DFT results

HSE06-D3//r2SCAN+rVV10 predicts that S adsorbed on the clean m-HfO₂(1̄11) surface (at an adsorbate coverage of 0.76 per square nanometre) (remark: not checked against measurements) has an energy of adsorption, negative when adsorption is favorable of -2.76 eV.